DFT results

bare W(110) versus amorphous Si3N4 with 4.3 NH2 and 4.3 NH per nm², initial uptake of Mo(CO)6 after the inhibitor benzotriazole (100 Pa; a full layer wherever it stays), precursor at 10 Pa; transition-state theory on rev-vdW-DF2//r²SCAN+rVV10 (no better than guessing on published processes) (remark: this method missed its lab check on sticking probabilities; first steps on ideal surfaces, not a film's selectivity; one patch of a glass that a learned potential made; the limits are for a further step that takes 1 s or no time; the slab has a lower form; this approach missed its lab check on selectivity; uptake on W(110) is rough); lower bound on log10(r_uptake on W(110) / r_uptake on Si3N4) at 250 °C: 14.0; lower bound on log10(r_uptake on W(110) / r_uptake on Si3N4) at 350 °C: 9.3; maximum log10 ratio of uptake rates, W(110) over Si3N4, at 250 °C (upper bound): 17.7; maximum log10 ratio of uptake rates, W(110) over Si3N4, at 350 °C (upper bound): 15.3